Computed values

Within SCAN0, hexagonal Ga2S3 is found to have a calculated widest gap near the Fermi level of 3.884 eV and a calculated gap between filled and empty levels of 3.884 eV. When Ga2S3 (Cc) is measured, the band gap is 3.4 eV. Lu substituting for Mg in geikielite (MgTiO3) (space group R-3) (1 in 8) was studied in GGA-PBEsol, where its calculated widest gap near the Fermi level equals 3.511 eV and its calculated gap between filled and empty levels equals 0.000 eV. Experiment gives undoped MgTiO3 (geikielite, R-3) a band gap of 3.7 eV. Within r²SCAN, a Ta_Cu center in chalcopyrite CuBSe2 (space group I-42d) (1 in 8) is found to have a calculated widest gap near the Fermi level of 0.778 eV and a calculated gap between filled and empty levels of 0.311 eV. A Mg_Na center (11-fold site) in tetragonal Co1 Na3 O2 (space group P4_2/mnm) (1 in 24) was studied in HSE, where its calculated widest gap near the Fermi level equals 1.393 eV, its calculated gap between filled and empty levels equals 0.688 eV, its net spin moment of the cell equals 17 μB and its largest spin moment on one atom equals 1.982 μB.